First-principles data

monoclinic Ag6AsPSe8 [Pm]; r²SCAN; transverse speed of sound in a polycrystal 1.427 km/s; elastic Debye temperature 164.2 K
orthorhombic HfTiNiSi2 [Pmc2_1]; r²SCAN; transverse speed of sound in a polycrystal 3.682 km/s; elastic Debye temperature 497.2 K
monoclinic Ag3Br4Cl [Cm]; PET-OMat-S (machine-learned potential); transverse speed of sound in a polycrystal 1.109 km/s; elastic Debye temperature 118.3 K
monoclinic AgPd3Zn2Si4 [C2]; r²SCAN; transverse speed of sound in a polycrystal 2.501 km/s; elastic Debye temperature 328.9 K
orthorhombic ordered Cd0.25Zn0.25Hg0.5S0.25Te0.75 [Amm2]; BEEF-vdW; transverse speed of sound in a polycrystal 1.478 km/s; elastic Debye temperature 153.7 K
orthorhombic TaNbC [Pmc2_1]; PET-OMat-S (machine-learned potential); transverse speed of sound in a polycrystal 3.115 km/s; elastic Debye temperature 428.9 K
monoclinic Nb2Mo8CuPtAl4 [Cm]; PET-OMAD-S (machine-learned potential); transverse speed of sound in a polycrystal 3.133 km/s; elastic Debye temperature 421.8 K
monoclinic ordered InTa0.5Nb0.5O4 [C2]; MACE-MPA-0 (machine-learned potential); transverse speed of sound in a polycrystal 2.974 km/s; elastic Debye temperature 426.3 K